DFT results

Calculations on Li2SiTe3 (Cc) with hybrid DFT (HSE06) yield a magnetic moment of 0.0 μB/atom. Calculations on chalcopyrite MgSnP2 (pair: Mg Sn) with PET-MAD, in a cluster expansion on structures that the potential relaxed and DFT didn't yield a disordering temperature by a learned potential's cluster expansion of 1430 K, a temperature of full disorder by a learned potential's cluster expansion of 1480 K, a share of antisites at 1000 K by a learned potential's cluster expansion of 0.1 % and an ordering energy by a learned potential's cluster expansion of 78 meV per atom. With DFT (r2SCAN), we obtain for Ba3MgSb2O9 (P63/mmc) a formation energy of -2.5 eV/atom. With r2SCAN+D4, we obtain for α-Hg2MoO4 (C2/c) a lowest optical vibration at Γ of 46 cm⁻¹, a highest vibration at Γ, with the longitudinal shift of 903 cm⁻¹ and a static permittivity across the layers of 12.36. With DFT (r2SCAN), we obtain for Ag2ZnSiTeS3 (Cm) a volume of 23 Å³/atom. Calculations on Cu3GeS4 (102) (I-42m) with the study of adsorption in HSE06 (starting from r2SCAN's structures) yield an adsorption energy of H by HSE06 of -1.06 eV, an adsorption energy of S by HSE06 of 0.27 eV and an adsorption energy of H less that of S by HSE06 of -1.33 eV. With DFT (r2SCAN), we obtain for NaGe2N3 (Cmc21) a magnetic moment of 0.0 μB/atom. Calculations on Zr7NbN8 (Fm-3m) with DFT (r2SCAN) yield a shear modulus of 159 GPa and a Young's modulus of 399 GPa.